{"compound": "Al-on-Zn substitutional defect near the amorphous Al₂O₃/amorphous InGaZn₄O₇ heterointerface", "system": "3.8 Å into the amorphous InGaZn4O7 from interface 2, at a site bonded to 5 O", "method": "HISS", "remark": "one site in one model; shallow levels aren't counted", "stable charge across the gap of amorphous InGaZn4O7 [e]": 1}
{"compound": "interstitial C near the interface of amorphous HfO2 on amorphous InGaZn4O7", "system": "0.4 Å into the amorphous HfO2 from interface 2, bonded to 3 O at charge +4, bonded to 2 O + 1 Zn at charge +2", "method": "HISS", "remark": "one site in one model; shallow levels aren't counted; its depth differs with its charge", "stable charge across the gap of amorphous InGaZn4O7 [e]": 4}